| Crystal | Symmetry | Case | Functional | Remark | Result |
|---|---|---|---|---|---|
| Nb2PdSi2 | P4/mbm | (100) surface, 9.6 Å film | r2SCAN+SOC | - | work function Φ 3.81 eV |
| CoMnSnTi | No. 216 | Fe on the Mn site, 1 in 8 | DFT-r2SCAN | doubtful: the moment doesn't fit the electron count, so bands are partly filled on this k-mesh | computed gap between the highest occupied and lowest unoccupied levels 0.000 eV |